Computed values

| compound | symmetry | theory | result |
|---|---|---|---|
| CuTi2Te4 | Fd-3m | HSE06 | max. abs. magnetic moment per Ti atom (within atomic spheres) 0.73 Bohr magnetons |
| Sr3Fe2RuO9 | P-3m1 | HSE06 | max. abs. magnetic moment per Fe atom (within atomic spheres) 3.78 Bohr magnetons; max. abs. magnetic moment per Ru atom (within atomic spheres) 1.51 Bohr magnetons |